{"compound": "YPaC2", "space_group": "I41/amd", "method": "r2SCAN meta-GGA", "bulk elastic modulus [GPa]": 155}